Calculated properties

Pd12AuSn3 (P4/mmm) / r²SCAN+SOC / mean density of states in a window of roughly ±0.4 eV centred on EF 0.662 states/eV per atom
La2Co2Si (R-3m), neutral lanthanum monovacancy (VLa), 35-atom supercell / LDA / mean density of states in a window of roughly ±0.4 eV centred on EF 1.078 states/eV per atom